When Ti3CrC2As2 in No. 156 is calculated with r2SCAN meta-GGA, the d_NN(Cr–C) is 2.14 Å, the d_NN(Ti–C) is 2.14 Å, the d_NN(Cr–As) is 2.50 Å and the d_NN(Ti–As) is 2.60 Å.